Computed values

Task: estimate the r2SCAN+rVV10 result for C14H34CuN4O18S2 (space group P-1).
Answer: distance to the next valence band of its spin 0.59 eV and distance to the valence top of the other spin 0.59 eV